DFT results

PET-OMAD-S+D3(BJ) (machine-learned potential) predicts that Bi₂SSeTe in R3m has a heat of formation of -0.33 eV per atom.
LAK predicts that TaWSSe<sub>3</sub> in P3m1 (remark: doubtful: it includes the strain energy of another functional's geometry) has a heat of formation of -0.68 eV per atom.
DFT-PBE gives Y<sub>2</sub>MnIr<sub>2</sub>Al<sub>9</sub> in Cmcm a heat of formation of -0.69 eV per atom.
MACE-MPA-0 (machine-learned potential) predicts that LaCoAl<sub>4</sub> in Pmma has a heat of formation of -0.53 eV per atom.
DFT-r2SCAN predicts that ordered Ga<sub>0.5</sub>Al<sub>0.5</sub>P in Cm (44% unlike-species pairs, Cm ordering) has a heat of formation of -0.62 eV per atom.
DFT (LDA) predicts that TiSSe in P3m1 (remark: doubtful: it includes the strain energy of another functional's geometry) has a heat of formation of -1.34 eV per atom.
SCAN gives TiMnS4 in P21/c (remark: doubtful: it includes the strain energy of another functional's geometry) a heat of formation of -0.80 eV per atom.
MS2 gives YScGaN<sub>3</sub> in Imm2 (remark: doubtful: it includes the strain energy of another functional's geometry) a heat of formation of -1.21 eV per atom.